{"compound": "tetragonal Cu-Pt-Ni compound Cu5PtNi2", "space_group": "#139", "method": "vdW-DF3-opt1", "average DOS within approximately ±0.2 eV of the Fermi level [states/eV per atom]": 0.764}
{"compound": "monoclinic Mn2VS4 (manganese vanadium sulfide)", "space_group": "#12", "method": "PBEsol+SOC", "average DOS within approximately ±0.2 eV of the Fermi level [states/eV per atom]": 0.747, "maximum atom-resolved spin moment [Bohr magnetons]": 2.108, "maximum absolute site-resolved orbital moment m_orb [Bohr magnetons]": 0.026}
{"compound": "orthorhombic Y2CrNiGe4 (yttrium chromium nickel germanide)", "space_group": "#38", "method": "vdW-DF2", "remark": "not the ground state", "average DOS within approximately ±0.2 eV of the Fermi level [states/eV per atom]": 0.611, "near-E_F spin polarization [%]": -26.09, "maximum atom-resolved spin moment [Bohr magnetons]": 2.773}
{"compound": "tetragonal W-Ni compound WNi3", "space_group": "#123", "method": "LDA", "average DOS within approximately ±0.2 eV of the Fermi level [states/eV per atom]": 1.392, "average Fermi velocity [10⁵ m/s]": 2.439}
{"compound": "monoclinic Rh-Pd compound RhPd3", "space_group": "#12", "method": "HSE12s", "average DOS within approximately ±0.2 eV of the Fermi level [states/eV per atom]": 1.073, "average Fermi velocity [10⁵ m/s]": 3.201}
{"compound": "MnFe2Al", "space_group": "P4/mmm", "method": "HSE06", "average DOS within approximately ±0.2 eV of the Fermi level [states/eV per atom]": 0.376, "near-E_F spin polarization [%]": -28.81, "maximum atom-resolved spin moment [Bohr magnetons]": 3.881}
{"compound": "tetragonal Ba2CuO2F2", "space_group": "#139", "system": "P = 8 GPa", "method": "TM", "average DOS within approximately ±0.2 eV of the Fermi level [states/eV per atom]": 0.102}
{"compound": "monoclinic Y6C2N", "space_group": "#12", "system": "ε_biax = +3% in the (010) plane, all other strains zero", "method": "r2SCAN", "average DOS within approximately ±0.2 eV of the Fermi level [states/eV per atom]": 0.733, "E_strain [meV/atom]": 20.56, "⟨σ_∥⟩ (tension positive) [GPa]": 4.609}
{"compound": "tetragonal Co-Ni-In compound CoNi2In", "space_group": "#123", "method": "PBEsol", "average DOS within approximately ±0.2 eV of the Fermi level [states/eV per atom]": 1.245, "average Fermi velocity [10⁵ m/s]": 1.953, "near-E_F spin polarization [%]": -60.22, "single-crystal elastic constant C11 [GPa]": 167.4, "single-crystal elastic constant C12 [GPa]": 181.0, "single-crystal elastic constant C13 [GPa]": 157.6}
{"compound": "orthorhombic Ta-V-Ir compound Ta3VIr2", "space_group": "#42", "method": "HSE06", "average DOS within approximately ±0.2 eV of the Fermi level [states/eV per atom]": 0.627}
{"compound": "epsilon-Cu3Sn", "space_group": "#59", "method": "HSE06", "average DOS within approximately ±0.2 eV of the Fermi level [states/eV per atom]": 0.201}
{"compound": "tetragonal Hf-Ru-Zn compound Hf4Ru3Zn", "space_group": "#123", "method": "r2SCAN", "average DOS within approximately ±0.2 eV of the Fermi level [states/eV per atom]": 0.224, "polycrystalline shear modulus in the Voigt-Reuss-Hill approximation [GPa]": 94.79, "Young's modulus (Voigt–Reuss–Hill average) [GPa]": 242.0, "single-crystal elastic constant C11 [GPa]": 345.8, "single-crystal elastic constant C12 [GPa]": 104.6, "single-crystal elastic constant C13 [GPa]": 113.9}
{"compound": "rock-salt NbC", "space_group": "Fm-3m", "system": "+2.25% shear strain between [110] and [001]", "method": "WC", "remark": "doubtful: the differences between the cells may be largely numerical noise or rounding", "average DOS within approximately ±0.2 eV of the Fermi level [states/eV per atom]": 0.361, "average Fermi velocity [10⁵ m/s]": 8.074}
{"compound": "NbSn2S6", "space_group": "C2/m", "method": "LDA (VWN)", "average DOS within approximately ±0.2 eV of the Fermi level [states/eV per atom]": 0.224}
{"compound": "tetragonal molybdenum digermanide", "system": "+0.8% axial strain in the [110] direction", "method": "LDA", "average DOS within approximately ±0.2 eV of the Fermi level [states/eV per atom]": 0.247, "average Fermi velocity [10⁵ m/s]": 3.824}
{"compound": "orthorhombic TiPtGe2 (titanium platinum germanide)", "space_group": "#26", "system": "-1.5% axial strain in the [010] direction", "method": "r2SCAN", "average DOS within approximately ±0.2 eV of the Fermi level [states/eV per atom]": 0.489}
{"compound": "rhombohedral Ca-Co-Cd compound Ca2Co3Cd", "space_group": "#166", "system": "up-up-down spin configuration", "method": "PBEsol", "remark": "doubtful", "average DOS within approximately ±0.2 eV of the Fermi level [states/eV per atom]": 1.179, "near-E_F spin polarization [%]": -17.92, "maximum atom-resolved spin moment [Bohr magnetons]": 1.173}
{"compound": "trigonal Zr6C (zirconium carbide)", "space_group": "#162", "method": "PBEsol", "average DOS within approximately ±0.2 eV of the Fermi level [states/eV per atom]": 0.967, "polycrystalline shear modulus in the Voigt-Reuss-Hill approximation [GPa]": 48.11, "Young's modulus (Voigt–Reuss–Hill average) [GPa]": 125.5, "single-crystal elastic constant C11 [GPa]": 178.1, "single-crystal elastic constant C12 [GPa]": 69.38, "single-crystal elastic constant C13 [GPa]": 73.08}
{"compound": "orthorhombic YNi2P2 (yttrium nickel phosphide)", "space_group": "#70", "system": "using the YNi2B2 cell parameters", "method": "BEEF-vdW", "average DOS within approximately ±0.2 eV of the Fermi level [states/eV per atom]": 0.425}
{"compound": "quaternary Heusler CrFeCoGe", "system": "under biaxial strain of +0.8% in the (001) plane", "method": "LDA", "average DOS within approximately ±0.2 eV of the Fermi level [states/eV per atom]": 0.785, "average Fermi velocity [10⁵ m/s]": 1.339, "near-E_F spin polarization [%]": 96.90, "maximum atom-resolved spin moment [Bohr magnetons]": 1.580, "MCA energy (positive for easy-axis anisotropy) [meV/atom]": -0.016, "magnetocrystalline anisotropy constant K (K > 0 for an easy axis) [MJ/m³]": -0.232}
{"compound": "monoclinic Sr3Ga2As4 (strontium gallium arsenide)", "space_group": "#12", "system": "-0.5% axial strain in the [010] direction", "method": "r2SCAN", "average DOS within approximately ±0.2 eV of the Fermi level [states/eV per atom]": 0.053, "E_strain [meV/atom]": 0.212, "uniaxial normal stress (compression negative) [GPa]": -0.349}
{"compound": "orthorhombic Ag-In-Bi compound Ag2InBi3", "space_group": "#38", "method": "HSE06", "average DOS within approximately ±0.2 eV of the Fermi level [states/eV per atom]": 0.329}
{"compound": "AgCu3Al3", "space_group": "I4mm", "method": "AM05", "average DOS within approximately ±0.2 eV of the Fermi level [states/eV per atom]": 0.214}
{"compound": "4H hexagonal metallic silver", "system": "shear strain of +1.5% between the [1-100] and [11-20] directions", "method": "BEEF-vdW", "average DOS within approximately ±0.2 eV of the Fermi level [states/eV per atom]": 0.283, "average Fermi velocity [10⁵ m/s]": 13.93, "E_strain [meV/atom]": 0.163, "shear stress [GPa]": 0.252}